DFT results

## Ba$_2$InLaSe$_4$ [P2/m, #10]
r2SCAN+rVV10 results
hole effective mass at 2° from the c* axis: 0.28 m0
hole effective mass along b: 0.41 m0
effective mass of holes at 2° to the a-axis: 0.73 m0

## tetragonal TlInTe2 [I4/mcm]
r2SCAN+rVV10 results
hole eff. mass (ab plane): 0.31 m0
hole effective mass along c: 1.4 m0

## LiNa$_3$O$_5$Tc [P-1, #2]
r2SCAN results
hole eff. mass (3° from [110]): 17 m0
hole eff. mass (7° from [1−10]): 40 m0

## Al$_3$CrMg$_2$S$_8$ [R-3m, #166]
r2SCAN results
hole eff. mass (ab plane): 1.5 m0
hole effective mass along c: 1.8 m0

## BaF$_{10}$Te$_2$ [C2/c, #15]
r2SCAN+rVV10 results
hole effective mass at 27° from the c* axis: 1.5 m0
hole effective mass along b: 6.0 m0
hole eff. mass (3° from [10−1]): 19 m0

## RbAgZnSe2 [Cmme]
r2SCAN+rVV10 results
hole effective mass along [100]: 0.36 m0
hole effective mass along b: 1.1 m0
hole effective mass along c: 2.2 m0

## Br$_{12}$Mg$_5$Sr [C2/m, #12]
r2SCAN+rVV10 results
hole effective mass perpendicular to the ab plane: 0.54 m0
hole effective mass along [100]: 3.9 m0
hole effective mass along b: 4.0 m0

## NbSbO4 [Cm]
r2SCAN results
m* of holes at 3° from the c-axis: 0.93 m0
hole effective mass along b: 3.9 m0
m$_h$ at 3° to the (100) plane normal: 17 m0

## Br$_6$Cs$_2$NaRh [P-3m1, #164]
r2SCAN+rVV10 results
hole eff. mass (ab plane): 4.9 m0
hole effective mass along c: 5.5 m0

## K$_2$Se$_3$Zr [Cmcm, #63]
r2SCAN+rVV10 results
hole effective mass along c: 0.34 m0
hole effective mass along b: 0.74 m0
hole effective mass along [100]: 12 m0

## CsCuPuSe3 [Cmcm]
r2SCAN+rVV10 results
hole effective mass along c: 0.95 m0
hole effective mass along [100]: 6.1 m0

## C$_{15}$H$_{14}$O$_6$ [P2$_1$, #4]
r2SCAN+rVV10 results
m* of holes at 2° from the c-axis: 8.6 m0
hole effective mass along b: 16 m0
m$_h$ at 2° to the (100) plane normal: 26 m0

## CoIO$_2$Sb [P2$_1$/m, #11]
r2SCAN+U+rVV10 results
hole effective mass along b: 0.53 m0
m* of holes at 16° from the c-axis: 2.1 m0
m$_h$ at 16° to the (100) plane normal: 4.4 m0

## Br$_2$Cl$_4$Rb$_2$V [I4/mmm, #139]
r2SCAN+U+rVV10 results
hole eff. mass (ab plane): 3.3 m0
hole effective mass along c: 2.5 m0

## Sr2Cr(CO3)F5 [P21/c]
r2SCAN+U results
hole eff. mass (20° from [101]): 26 m0

## C20H20Cl2CoN4O10 [P-1]
r2SCAN+rVV10 results
effective hole mass m$_h$ parallel to [111]: 5.3 m0

## C$_{12}$H$_{12}$Br$_2$N$_8$ [C2/c, #15]
r2SCAN+rVV10 results
hole effective mass at 14° from the c* axis: 1.5 m0
effective mass of holes at 14° to the a-axis: 3.0 m0
hole effective mass along b: 4.3 m0

## AgPd(SO4)2 [C2/m]
r2SCAN results
hole eff. mass (9° from [10−1]): 0.89 m0
hole effective mass along b: 2.4 m0
hole eff. mass (17° from [101]): 4.3 m0

## BKNa$_2$S$_3$ [Pmmn, #59]
r2SCAN+rVV10 results
hole effective mass along [100]: 0.77 m0
hole effective mass along c: 0.98 m0
hole effective mass along b: 6.2 m0

## Ca$_3$F$_2$Nb$_4$O$_{12}$ [R-3m, #166]
r2SCAN results
hole eff. mass (ab plane): 1.6 m0

## C$_2$PtRb$_2$ [P-3m1, #164]
r2SCAN results
hole effective mass along c: 0.16 m0

## C6H12O4S [P21]
r2SCAN+rVV10 results
effective mass of holes at 2° to the a-axis: 3.3 m0
hole effective mass along b: 4.5 m0

## C$_{16}$H$_{18}$Cs$_2$N$_4$O$_{12}$V$_2$ [P-1, #2]
r2SCAN+rVV10 results
hole eff. mass (17° from [110]): 1.2 m0
hole eff. mass (3° from [1−10]): 7.9 m0

## F$_5$Fr$_2$Tl [P4/mmm, #123]
r2SCAN results
hole eff. mass (ab plane): 7.8 m0